## ordered KI$_{0.5}$Cl$_{0.5}$ in P4/mmm
PBE+D3(BJ) results
remark: doubtful: it includes the strain energy of another functional's geometry
enthalpy of mixing ΔH$_{mix}$ from the Fm$\bar{3}$m end members KCl and KI: 53.80 meV/atom